Computed values

When LuCr$_2$Ge$_2$ (I4/mmm) is calculated with r2SCAN meta-GGA, the crystallographic density D$_x$ is 8.08 g/cm3, the E$_{hull}$ (compound itself excluded from the hull) is -31 meV atom⁻¹, the energy of cohesion is 4.26 eV per atom and the electronic DOS g(E$_F$) is 0.42 per eV per atom.